r2SCAN+rVV10 run on cubic Pr3Ag3Sb4 (I-43d) finished: ρ_calc = 7.97 g/cc, energy relative to competing phases = 65 meV/atom
r2SCAN+rVV10 run on tetragonal In2TeSe2 (I41md) finished: mean atomic volume = 33.9 Å3/atom
r2SCAN run on triclinic Ca2Pd5O12 (P-1), He_i (remark: in a cell of 19 atoms) finished: binding energy of an extra helium atom to the host lattice = -0.30 eV, excess volume of the cell with one added He atom over the pristine cell = 3.6 Å3
r2SCAN run on La2CrRuO6 (P21/c) finished: net magnetic moment μ = 0.20 μB/atom
r2SCAN+rVV10 run on In17N12 (R3m) finished: ρ_calc = 6.94 g/cc, energy relative to competing phases = 25 meV/atom, cohesive energy = 3.64 eV atom⁻¹, density of states at the Fermi energy = 0.09 per eV per atom
r2SCAN run on orthorhombic CsLi2ScO3 (Ama2) finished: K0 = 57 GPa
r2SCAN run on trigonal Mg5Ta4O15 (P3) finished: net magnetic moment μ = 0.00 μB/atom
r2SCAN run on monoclinic GaSnI4 (C2/m), neutral V_Sn finished: ΔM_tot per vacancy = 0.72 Bohr magnetons
HSE06 run on monoclinic NbVO2F6 (Cm) finished: calculated energy gap = 4.37 eV
r2SCAN+rVV10 run on orthorhombic YAcSe3 (Cmcm) finished: E_form = -2.32 eV atom⁻¹
HSE06 run on scheelite-type thorium germanate finished: calculated energy gap = 6.08 eV
r2SCAN run on monoclinic Co16Al15B (C2/m) finished: net magnetic moment μ = 0.00 μB/atom